r2SCAN ΔSCF on r2SCAN+rVV10 geometries predicts that a surface Ni atom (bonded to 4 Si, and to N of the adsorbate; 0.4 Å above the adsorbate-free surface's top heavy atom) beside intact adsorbed Hf(NEtMe)4 on bare NiSi(010), in the setting Pnma, whose b is the shortest axis (coverage 0.44 per nm²) (remark: its lab check passed, but had no case like this; the thin slab distorts; the surface is metastable, as it has a lower form; its calibration, in a metal, may not carry over) has a Ni 2p3/2 core-level binding energy relative to E$_F$ (calibrated against one experimental peak) of 853.10 eV.